First-principles data

TaMoIr4Co2 (Pm, no. 6), 1 + 1 superlattice / PET-OMat-S (machine-learned potential) / G_H 154.6 GPa / VRH Young's modulus 392.7 GPa / frequency of the highest optical mode at Γ in the computed cell 229.7 1/cm / Poisson's ratio (Voigt–Reuss–Hill average) 0.270 / v_L (polycrystal) 5.335 km s⁻¹ / polycrystalline shear wave velocity 2.994 km s⁻¹
SrMgBi (I4/mmm, no. 139) / r²SCAN / density 5.674 g/cm3 / mean NN distance 3.256 angstrom / a-axis length 4.690 angstrom / length of lattice vector c 17.07 angstrom / mean nearest-neighbour (NN) distance of bismuth for a coordination number of 9 3.315 angstrom